Computed values

With LAK, we obtain for Mg6BiSbN in F-43m (+1% biaxial strain in the (001) plane) a density of states within about 0.2 eV of the Fermi level of 0.411 states/eV per atom.
Calculations on KNaRbSb in P6_3mc, hexagonal with DFT (PBEsol) yield a calculated band gap of 0.39 eV.
With DFT (r2SCAN), we obtain for PuPd2Si2 in I4/mmm a density of states within about 0.4 eV of the Fermi level of 0.906 states/eV per atom and a largest spin moment on one atom of 4.900 μB.
With hybrid DFT (HSE06), we obtain for Ir2Ti in Cmmm, orthorhombic a lowest optical phonon at the zone centre (negative if imaginary) of 87.12 cm⁻¹.